DFT results

We ran LC-ωPBE on a Si dangling bond back-bonded to three O atoms near the interface of SiO2 on Si0.5Ge0.5(001) strained to Si (3.6 Å into the amorphous SiO2 from interface 2, total charge 0, reaction: Si• + H2O → Si-OH + H) (remark: one path at one site in one model; an end point may not be fully relaxed; more than one step, with one saddle converged; not checked against measurements) and found that its energy of the transition state relative to the neutral dangling bond alone and H2O in the gas is 0.54 eV.
When a Si DB backed by three Si atoms near the Si(001)/HfSiO4 interface (0.6 Å into the Si from interface 1, the upper (001) face of Si against HfSiO4, total charge 0, reaction: Si• + H2O → Si-OH + H) is calculated with LC-ωPBE (remark: one path at one site in one model; the released atom ends up bonded, not free; an end point may not be fully relaxed; more than one step, with one saddle converged; not checked against measurements), the energy of the transition state relative to the neutral dangling bond alone and H2O in the gas is 1.05 eV.
When an O₂Si-back-bonded Si dangling bond near the SiO2/Si(001) interface of model 2 (0.9 Å into the amorphous SiO2 from interface 1, total charge 0, reaction: Si• + H2O → Si-OH + H) is calculated with r2SCAN+rVV10 (remark: one path at one site in one model; the bonds that change differ from those named; not checked against measurements), the energy of the transition state relative to the neutral dangling bond alone and H2O in the gas is 0.04 eV and the energy of the final state relative to the neutral dangling bond alone and H2O in the gas is -0.49 eV.
When an undercoordinated Si atom with three O neighbours near the interface of 4H-SiC/SiO2 on the polar faces of the 4H-SiC (4.6 Å into the amorphous SiO2 from interface 1, the Si face, (0001), of 4H-SiC against SiO2, total charge 0, reaction: Si• + H2O → Si-OH + H) is calculated with HISS (remark: one path at one site in one model; a higher saddle may be missing; not checked against measurements), the energy of the transition state relative to the neutral dangling bond alone and H2O in the gas is 0.80 eV.
When the As_2O≡Ga• defect near the interface of Al2O3 on cation-ended In0.5Ga0.5As(001) (0.5 Å into the In0.5Ga0.5As from interface 2, the lower cation-terminated (001) face of In0.5Ga0.5As against Al2O3, total charge 0, reaction: Ga• + H2O → Ga-OH + H) is calculated with r2SCAN (remark: one path at one site in one model; the released atom ends up bonded, not free; not checked against measurements), the energy of the transition state relative to the neutral dangling bond alone and H2O in the gas is 0.38 eV.
We ran r2SCAN+rVV10 on an As dangling bond (backed by two Ga) near the interface of Al2O3 on As-terminated GaAs(001) (0.7 Å into the GaAs from interface 1, the upper As-terminated (001) face of GaAs against Al2O3, total charge 0, reaction: among the atoms of As• + H2O, a step that breaks O-H and forms As-H and Al-O) (remark: one path at one site in one model; a more direct path may be much lower; not checked against measurements) and found that its energy of the transition state relative to the neutral dangling bond alone and H2O in the gas is -0.64 eV.
We ran r2SCAN+rVV10 on germanium dangling bond with two Ge neighbors and one O neighbor, near the interface between Ge(001) and GeO2 (0.9 Å into the Ge from interface 1, total charge 0, reaction: Ge• + H2O → Ge-OH + H) (remark: one path at one site in one model; the released atom ends up bonded, not free; an end point may not be fully relaxed; more than one step, with one saddle converged; not checked against measurements) and found that its energy of the transition state relative to the neutral dangling bond alone and H2O in the gas is 1.38 eV.
We ran LC-ωPBE on a Si•(Si₂Ge) dangling bond near the HfO2/SiO2/Si0.75Ge0.25(001) interface with the Si0.75Ge0.25 held to the Si in-plane lattice (0.4 Å into the Si0.75Ge0.25 from interface 1, the upper (001) face of Si0.75Ge0.25 against SiO2, total charge 0, reaction: Si• + H2O → Si-OH + H) (remark: one path at one site in one model; the released atom ends up bonded, not free; not checked against measurements) and found that its energy of the transition state relative to the neutral dangling bond alone and H2O in the gas is 1.12 eV.
When silicon dangling bond with two Si neighbors and one O neighbor, near the interface between Si(001) and HfO2 (0.4 Å into the Si from interface 1, the upper (001) face of Si against HfO2, total charge 0, reaction: Si• + H2O → Si-OH + H) is calculated with HISS (remark: one path at one site in one model; the released atom ends up bonded, not free; an end point may not be fully relaxed; more than one step, with one saddle converged; not checked against measurements), the energy of the transition state relative to the neutral dangling bond alone and H2O in the gas is 0.48 eV.
We ran HISS on a Si dangling bond (backed by three Si, a model of the Pb1 centre) near the interface of Si4O5N2/Si(001) interface (1.0 Å into the Si from interface 2, total charge 0, reaction: Si• + H2O → Si-OH + H) (remark: one path at one site in one model; the bonds that change differ from those named; the released atom ends up bonded, not free; not checked against measurements) and found that its energy of the transition state relative to the neutral dangling bond alone and H2O in the gas is 1.34 eV and its energy of the final state relative to the neutral dangling bond alone and H2O in the gas is 0.78 eV.
When an In DB (neighbors: 2 P, 1 O) near the Al2O3/InP(001) interface (In-terminated InP) (0.4 Å into the InP from interface 2, the lower cation-terminated (001) face of InP against Al2O3, total charge 0, reaction: In• + H2O → In-OH + H) is calculated with r2SCAN+rVV10 (remark: one path at one site in one model; the released atom ends up bonded, not free; not checked against measurements), the energy of the transition state relative to the neutral dangling bond alone and H2O in the gas is 0.51 eV.
When a Si dangling bond (backed by one Ge, one O and one Si) near the interface of HfO2/SiO2 on Si0.5Ge0.5(001) strained to Si (0.7 Å into the Si0.5Ge0.5 from interface 1, the upper (001) face of Si0.5Ge0.5 against SiO2, total charge 0, reaction: Si• + H2O → Si-OH + H) is calculated with HSE06 (remark: one path at one site in one model; the released atom ends up bonded, not free; not checked against measurements), the energy of the transition state relative to the neutral dangling bond alone and H2O in the gas is 0.56 eV.
When a •Si≡SiO2 dangling-bond center close to the interface between SiO2 and (110)-oriented Si0.75Ge0.25 biaxially strained to Si (1.4 Å into the amorphous SiO2 from interface 1, total charge 0, reaction: Si• + H2O → Si-OH + H) is calculated with HSE06 (remark: one path at one site in one model; the released atom ends up bonded, not free; an end point may not be fully relaxed; more than one step, with one saddle converged; not checked against measurements), the energy of the transition state relative to the neutral dangling bond alone and H2O in the gas is 0.39 eV.
We ran r2SCAN on a Si dangling bond (backed by two O and one Ge) near the interface of SiO2 on Ge(001) (1.1 Å into the amorphous SiO2 from interface 2, total charge 0, reaction: Si• + H2O → Si-OH + H) (remark: one path at one site in one model; the released atom ends up bonded, not free; more than one step, with one saddle converged; not checked against measurements) and found that its energy of the transition state relative to the neutral dangling bond alone and H2O in the gas is 0.07 eV.